DFT results

## BiSnO2Br in P4/mmm
r²SCAN+rVV10 results
E_f: -1.29 eV/atom

## B2 SmRh
DFT (PBE) results
E_f: -0.69 eV/atom

## Zn(OH)2 in Cmc2_1
DFT (r2SCAN) results
E_f: -1.24 eV/atom
observed: Zn(OH)2 (amorphous): formation enthalpy = -153.5 kcal/mol (291 K)

## 6H-Ba3InRu2O9
DFT (r2SCAN) results
E_f: -2.16 eV/atom

## Cs2FeO4 in P-3m1
r²SCAN+rVV10 results
E_f: -1.59 eV/atom

## LiAg3I4 in P-43m
r²SCAN+rVV10 results
E_f: -0.52 eV/atom

## Ni5Be4B in P4/mmm
DFT (r2SCAN) results
E_f: -0.37 eV/atom

## Li2MnN2 in I-42d
DFT (r2SCAN) results
E_f: -0.58 eV/atom

## Rb2Zr(BO3)2 in R-3m
DFT (r2SCAN) results
E_f: -2.82 eV/atom

## LaAu3Si in I4mm
DFT (r2SCAN) results
E_f: -0.68 eV/atom

## SrSmIr in Pnma
DFT (r2SCAN) results
E_f: -0.51 eV/atom

## YTiBSe in P6_3mc
DFT (PBE) results
E_f: -0.85 eV/atom

## CuGa3P2Se2 in P-4m2
DFT (r2SCAN) results
E_f: -0.54 eV/atom

## Cd3Si13P12Cl10 in P31m
DFT (r2SCAN) results
E_f: -0.60 eV/atom

## PbHgF4 in I41/amd
optB86b-vdW results
E_f: -1.97 eV/atom

## ZrFe6Sn6 in P6/mmm
r²SCAN+rVV10 results
E_f: -0.08 eV/atom